| formula | space group | method | remark | ΔH_f [eV per atom] |
|---|---|---|---|---|
| ordered CdS0.8Te0.2 | P3m1 | optB88-vdW | doubtful: it includes the strain energy of another functional's geometry | -0.6 |
| ordered Ba0.5Sr0.5As | P-6m2 | OFR2 | - | -1.2 |
| ordered Ba0.5Sr0.25Ca0.25CO3 | Pm | mBEEF | - | -2.5 |
| Ga4Al2P3As3 | P-4m2 | WC | doubtful: it includes the strain energy of another functional's geometry | -0.4 |
| NaTlCdTe2 | C2/m | optB88-vdW | - | -0.6 |
| InAlPSb | Pmm2 | DFT (PBEsol) | - | -0.2 |
| Ga3AsSb2 | P-4m2 | r²SCAN+rVV10 | doubtful: it includes the strain energy of another functional's geometry | -0.2 |
| ordered Mg1.5Cd0.5InBi | Fmmm | SevenNet-0 (machine-learned potential) | - | -0.1 |
| Be2Hg2Zn3Te7 | R3m | DFT (PBEsol) | - | -0.3 |
| Ca3Cd2As4 | C2/m | PET-OMat-S (machine-learned potential) | - | -0.8 |
| InGa5Sb6 | P3m1 | hybrid DFT (HSE06) | - | -0.2 |
| CsBiSeTe | R3m | DFT (r2SCAN) | - | -0.8 |
| HgBe4Se2Te3 | R3m | DFT (r2SCAN) | - | -0.4 |
| ScAg5Si | P4/mmm | PET-MAD-S 1.6 (machine-learned potential) | doubtful: it relaxed to a cell whose proportions differ from the given one's by over 8% | 0.1 |
| TaNb2AsP2 | Imm2 | PET-OMAD-S (machine-learned potential) | - | -0.9 |
| Al3SbS4Se2 | Cm | DFT (LDA) | - | -0.8 |
| CdGeBr6 | R-3 | BEEF-vdW | - | -0.7 |
| Sr2NiZnN | P4/mmm | hybrid DFT (HSE06) | - | -0.2 |
| Sr2RuRhFe2Si4 | C222 | r²SCAN+rVV10 | - | -0.5 |
| Ca2Pt5AuAl4 | Cmmm | DFT (PBEsol) | - | -0.9 |
| Pt10SiGe | P-1 | DFT (r2SCAN) | - | -0.2 |
| Ti5Cu | Cmmm | PET-OMat-S (machine-learned potential) | - | 0.0 |
| CaTl2Br4 | C2/m | rVV10 | doubtful: it includes the strain energy of another functional's geometry | -1.6 |
| CuGaBr4 | I-4 | hybrid DFT (HSE06) | doubtful: it includes the strain energy of another functional's geometry | -0.9 |